Computed values

DFT (r2SCAN) predicts that a-Hf₀.₈Al₀.₂O₁.₉ on a 4H-SiC substrate (remark: a learned potential made the glass) has a mass density of the insulator of 7.823 g/cm^3 and a high-frequency dielectric constant of the insulator of 3.777.
r2SCAN+rVV10 with HSE06 band edges predicts that R-3m SnSb2Te4(0001) on Fddd Sc2S3(001) has a barrier height for holes going from SnSb₂Te₄ to Sc₂S₃ of 0.89 eV and a barrier height for electrons going from Sc₂S₃ to SnSb₂Te₄ of -0.82 eV.
DFT (r2SCAN) predicts that a-Ga₀.₈Hf₀.₂O₁.₃₇N₀.₁₅ on a GaN substrate (remark: a learned potential made the glass) has a mass density of the insulator of 5.940 g/cm^3 and a high-frequency dielectric constant of the insulator of 3.749.
r2SCAN+rVV10 predicts that CuZn(110) on ZrO2-ended BaZrO3(001) (cubic perovskite structure) has an interface spacing of 2.47 angstrom.
r2SCAN+rVV10 predicts that the Rb₂PbCl₆(100)/WO₃(001) interface has an interfacial work of separation of 0.16 J/m2, a shortest distance across the interface of 2.80 angstrom and an interfacial dipole of -0.55 eV.
r2SCAN+rVV10 predicts that Pd(001) bonded to MgO(110) has an interface spacing of 2.15 angstrom.
r2SCAN+rVV10 predicts that cubic ZnS(110) covered by CuCl(110) (remark: not checked against measurements) has a barrier height for holes going from CuCl to ZnS of 1.51 eV and a barrier height for electrons going from ZnS to CuCl of -0.30 eV.
r2SCAN with HSE06 band edges gives a VN contact to c-BN(001) (remark: this method failed its lab check) a Schottky barrier to the conduction band of 3.62 eV and a Schottky barrier to the valence band of 2.16 eV.
DFT (r2SCAN) predicts that amorphous SiO₂/largely crystalline HfO₂ with a mixed oxide layer of 50% Ge and 50% Mo (remark: a learned potential made the glass) has a threshold voltage shift of -0.362 V, an increase in stack thickness of 3.637 angstrom and a per-cation energy referenced to the corresponding crystalline oxide of 0.161 eV.
DFT (r2SCAN) gives Cu₃Mn on a-HfO₂ (remark: a learned potential made the glass) a Φm,vac (separated metal slab) of 4.207 eV and an unrelaxed interfacial separation energy per unit area of 1.196 J/m2.
r2SCAN+rVV10 predicts that Pd(001) bonded to PbWO₄(101) (remark: this method failed a lab check: a work of adhesion's change between two substrates) has an interfacial work of separation of 0.94 J/m2, an effective work of adhesion min(W_sep, 2γ_metal) of 0.94 J/m2 and a contact angle of 124 deg.
r2SCAN+rVV10 predicts that the SnSe₂(0001)/ZrSiO₄(100) interface has an interfacial work of separation of 0.30 J/m2, a shortest distance across the interface of 3.08 angstrom and an interfacial dipole of 0.03 eV.
r2SCAN+rVV10 with HSE06 band edges predicts that Pm-3m ScF3(110) on F-43m InP(110) has a barrier height for holes going from ScF₃ to InP of -5.54 eV and a barrier height for electrons going from InP to ScF₃ of 1.87 eV.
r2SCAN with hybrid band edges predicts that amorphous Al2Mg2O5 on InSb (remark: a learned potential made the glass; this method failed its lab check) has a barrier height for electrons going from InSb to Al₂Mg₂O₅ of 3.139 eV and a barrier height for holes going from InSb to Al₂Mg₂O₅ of 3.437 eV.
r2SCAN+rVV10 with HSE06 band edges gives I4/mmm TiAl3(112) on R-3c CaCO3(10-14) (remark: this method failed a lab check: a barrier's change between two metals on one substrate) a Schottky barrier to the conduction band of 2.59 eV and a Schottky barrier to the valence band of 4.54 eV.
DFT (r2SCAN) gives PtGe2 on β-Ga2O3(001) an interfacial energy γ of 1.19 J/m2.
hybrid DFT (HSE06) gives Se in place of Si at the interface of SiO2 on Si(110), abrupt model (1.59×10¹⁴ per cm²) (remark: another sort of site lies lower; energies inside the oxide are probably several eV too high; an idealized interface; this method failed its lab check) a ΔE vs. main interface site (Si site, Si interior) of 1.33 eV, an energy change on moving the impurity from the main interface site to a substitutional site in the first silicon atomic layer of 0.00 eV, a substitutional site energy on the O site at the interface, relative to the main interface site of -1.39 eV and an energy at the Si site in bulk SiO₂ relative to the main interface site of 7.84 eV.
r2SCAN+rVV10 with HSE06 band edges gives SrH₂(001) covered by monoclinic ZrO₂(111) a barrier height for holes going from ZrO₂ to SrH₂ of -0.80 eV and a barrier height for electrons going from SrH₂ to ZrO₂ of 0.19 eV.
r2SCAN+rVV10 with HSE06 band edges gives Sb(0001) bonded to Mg-terminated KMgF₃(001) a Schottky barrier to the conduction band of 5.33 eV.
r2SCAN+rVV10 with HSE06 band edges predicts that Fm-3m Rh(110) on Pna21 ZnSiN2(010) (remark: this method failed a lab check: a barrier's change between two metals on one substrate) has a Schottky barrier to the conduction band of 2.63 eV and a Schottky barrier to the valence band of 2.25 eV.
r2SCAN+rVV10 predicts that the In₂S₃(001)/InGaP₂(001) [zincblende (100)] interface has an interfacial work of separation of 1.53 J/m2, a shortest distance across the interface of 2.45 angstrom and an interfacial dipole of 1.51 eV.
r2SCAN+rVV10 with HSE06 band edges predicts that P4/nmm ZrSiS(001) on Ama2 Sr2SnS4(100) (remark: this method failed a lab check: a barrier's change between two metals on one substrate) has a Schottky barrier to the conduction band of 2.33 eV and a Schottky barrier to the valence band of 1.26 eV.
r2SCAN+rVV10 gives F-43m ZnSe(100) on Cmcm Sr3Sn2O7(100) an interfacial work of separation of 1.00 J/m2, a shortest distance across the interface of 1.93 angstrom and an interfacial dipole of 2.40 eV.
r2SCAN+rVV10 predicts that the Bi₂MoO₆(100)/Si(100) interface has an interfacial work of separation of 2.23 J/m2, a shortest distance across the interface of 1.63 angstrom and an interfacial dipole of 0.76 eV.